Simulation summary

Q: What does DFT-HSE06 give for PaHIBr [R3m]?
A: The calculated direct band gap is 0.29 eV.

Q: What does DFT-r2SCAN give for Sr2PtNpO6 [C2/m, No. 12]?
A: The calculated direct band gap is 1.04 eV and the bandgap calculated with spin–orbit coupling (SOC) is 0.95 eV.

Q: What does r2SCAN+rVV10 give for KNaHfTe3 [C2/m, No. 12]?
A: The calculated direct band gap is 1.56 eV and the bandgap calculated with spin–orbit coupling (SOC) is 1.01 eV.

Q: What does GW (G0W0@r2SCAN) give for rock-salt MgSe [Fm-3m, No. 225]?
A: The calculated direct band gap is 4.27 eV, the quasiparticle weight at the valence band maximum is 0.80, the Z(CBM) is 0.82, the bandgap calculated with spin–orbit coupling (SOC) is 3.40 eV and the calculated spin-orbit-corrected direct band-gap energy is 4.14 eV.
Experimentally, MgSe (zincblende, F-43m) has a band gap of 4.0 eV.

Task: estimate the r2SCAN+rVV10 result for C11H12N2O9 [P-1, No. 2].
Answer: calculated direct band gap 2.14 eV

Task: estimate the DFT-HSE06 result for K2CdSiO4 [Pca21, No. 29].
Answer: calculated direct band gap 4.49 eV and bandgap calculated with spin–orbit coupling (SOC) 4.41 eV

Q: What does DFT-HSE06 give for Sr2YCoO6 [I4/mmm, No. 139]?
A: The calculated direct band gap is 1.84 eV.

Q: What does r2SCAN+U give for CsCdNpI6 [C2, No. 5]?
A: The calculated direct band gap is 2.31 eV and the bandgap calculated with spin–orbit coupling (SOC) is 1.96 eV.

Task: estimate the r2SCAN+U result for Na5Fe2(CO3)2(PO4)2 [Pm].
Answer: calculated direct band gap 0.72 eV

Task: estimate the r2SCAN+rVV10 result for Eu3P2S8 [R-3c].
Answer: calculated direct band gap 0.52 eV

Q: What does DFT-HSE06 give for C10H12CoNO7P [P-1, No. 2]?
A: The calculated direct band gap is 2.83 eV.

Q: What does DFT-HSE06 give for Ca2SiS4 [Ama2, No. 40]?
A: The calculated direct band gap is 4.28 eV and the bandgap calculated with spin–orbit coupling (SOC) is 4.19 eV.